DFT results

| Formula | Symmetry | Method | Remark | Magnetic moment per atom [μ_B/atom] |
|---|---|---|---|---|
| RbLiS | P4/nmm | r²SCAN+rVV10 | - | 0.00 |
| Cs2MgMnCl6 | Fm-3m | r²SCAN+rVV10 | - | 0.00 |
| tetragonal In2SeS2 | I4_1md | r²SCAN+rVV10 | - | 0.00 |
| hexagonal Ca3Dy3(BO3)5 | P6_3mc | DFT (PBEsol) | 4f moments left out | 0.00 |
| orthorhombic SrAuTeF | Cmme | r²SCAN+rVV10 | - | 0.00 |
| tetragonal ScMgAsSe | P4/mmm | HSE06+D3 | - | 0.00 |
| Ba2PbWO6 | R-3 | DFT (r2SCAN) | - | 0.00 |
| BaPbSn2 | P4/mmm | DFT (r2SCAN) | - | 0.00 |
| Hf2PbS | P-6m2 | DFT (r2SCAN) | - | 0.00 |
| hexagonal KTa3S6 | P-62m | vdW-DF-cx | - | 0.00 |
| tetragonal Ge5Te2 | P-4m2 | r²SCAN+rVV10 | - | 0.00 |
| orthorhombic Mg2ZnGa2 | Fdd2 | DFT (PBEsol) | - | 0.00 |
| trigonal Ag2TiCl6 | P-31m | r²SCAN+rVV10 | - | 0.00 |
| hexagonal Pt3AuB | P-62m | DFT (r2SCAN) | - | 0.00 |
| orthorhombic Ga(NH2)F2 | Amm2 | r²SCAN+rVV10 | - | 0.00 |
| rhombohedral PbZnTi2O6 | R3 | DFT (r2SCAN) | - | 0.00 |
| rhombohedral KZn4SnAs2 | R-3m | DFT (r2SCAN) | - | 0.00 |
| rhombohedral PbTiO3 (lead(II) titanate) | R3m | r²SCAN+rVV10 | - | 0.00 |
| Na2AlBS4 | C2 | r²SCAN+rVV10 | - | 0.00 |
| orthorhombic KNbB2O6 | Pmn2_1 | r²SCAN+rVV10 | - | 0.00 |
| orthorhombic CsCuS | Cmcm | hybrid DFT (HSE06) | - | 0.00 |
| orthorhombic PbCuScS3 | Cmcm | DFT (r2SCAN) | - | 0.00 |
| trigonal LiW2N4H3 | P3m1 | vdW-DF3-opt2 | - | 0.00 |
| tetragonal Ba2CaMgPb2 | P-4m2 | DFT (r2SCAN) | - | 0.00 |